1. Ba4YZnRuMoO12 (#59): r2SCAN+U+rVV10 gain of a spin spiral over the lowest collinear order 1.6 meV per magnetic atom, twist of the spin spiral 173 ° per nm, period of the spin spiral 21 Å, angle from collinear of the spiral's nearest spins that turn 80 °
2. FeAlO3 (#12): r2SCAN+U gain of a spin spiral over the lowest collinear order 7.8 meV per magnetic atom, twist of the spin spiral 298 ° per nm, period of the spin spiral 12 Å, angle from collinear of the spiral's nearest spins that turn 89 °
3. BaSr2MnPHF4 (#160): r2SCAN meta-GGA gain of a spin spiral over the lowest collinear order 14.3 meV per magnetic atom, twist of the spin spiral 286 ° per nm, period of the spin spiral 13 Å, angle from collinear of the spiral's nearest spins that turn 60 °
4. Y2Ru2O7 (#227): r2SCAN meta-GGA gain of a spin spiral over the lowest collinear order 0.0 meV per magnetic atom, twist of the spin spiral 0 ° per nm, angle from collinear of the spiral's nearest spins that turn 0.00 °
5. RbFe5Ti5F36 (#10): r2SCAN+U gain of a spin spiral over the lowest collinear order 2.5 meV per magnetic atom, angle from collinear of the spiral's nearest spins that turn 70 °
6. Sc2Mn2CoGa (#12): r2SCAN meta-GGA gain of a spin spiral over the lowest collinear order 0.0 meV per magnetic atom, twist of the spin spiral 0 ° per nm, angle from collinear of the spiral's nearest spins that turn 0.00 °, share of a twist's cost that competing couplings take away 50 %
7. Mg2VO3 (#8): r2SCAN+U gain of a spin spiral over the lowest collinear order 8.2 meV per magnetic atom, angle from collinear of the spiral's nearest spins that turn 79 °
8. BaNi4O8 (#166): r2SCAN+U gain of a spin spiral over the lowest collinear order 0.0 meV per magnetic atom, share of a twist's cost that competing couplings take away 0.00 %, angle from collinear of the spiral's nearest spins that turn 0.00 °, twist of the spin spiral 0 ° per nm